Computed values

With LDA, we obtain for VReS3Se (space group P3m1) a magnetic moment of 0.00 μB/atom. Calculations on FeCoNi2B2 (space group Fmm2) (+1.2% uniaxial strain along [010]) with PBEsol yield a magnetic moment of 0.46 μB/atom. Calculations on tetragonal Co₂HfSi₂ (space group I4/mmm) (+2.4% [001] uniaxial strain) with PET-OMAD-S (machine-learned potential) yield an energy relative to the unstrained cell of 5.622 meV/atom and a uniaxial stress, positive in tension of 5.884 GPa. Calculations on LaIr3Ge2 (space group P6/mmm) with optB86b-vdW yield a density of states within about 0.2 eV of the Fermi level of 0.345 states/eV per atom.